First-principles data

compound & symmetry & method & volumetric mass density [g/cm3] \\
\hline
CoB2O4 & P21/c & r²SCAN+U & 3.95 \\